With DD-r2SCAN, we obtain for a C-on-Si antisite defect complexed with F replacing C in 4H-CSi (on the hexagonal site of Si and the quasi-cubic site of C, net spin 0 μB at charge +3 and 1 μB at charge +2, in a metastable form at charge +3) (remark: such values missed their lab check) an emission width at 0 K (electron capture at charge +3) of 0.41 eV. With r2SCAN meta-GGA, we obtain for C replacing O complexed with an O vacancy in α-quartz O₂Si (net spin 2 μB at charge 0 and 1 μB at charge -1) (remark: the spin is unsure; a lower electronic state was found; such values missed their lab check) an emission width at 0 K (electron capture at charge 0) of 0.69 eV and an emission width at 0 K (hole capture at charge -1) of 0.68 eV.